DFT results

Calculations on a free-standing (101) film of 8 cation layers cut from polar orthorhombic (Pca21) HfO2 (polar axis c, with 3 NH3 taken up on each face per 36 Å² cell) with r2SCAN+rVV10 (remark: not checked against measurements; includes the effect of the field from its faces' net charge; it may have no barrier to the lower form; only metastable) yield a surface excess stress per side of the slab, parallel to the 5.01 Å cell axis (negative if compressive) of -2.68 N/m, an excess in-plane normal force per unit width per face perpendicular to the 5.01 Å cell edge (positive in tension) of 0.43 N/m and an abs. excess shear stress (per face, along the 5.01 Å cell axis) of 0.41 N/m.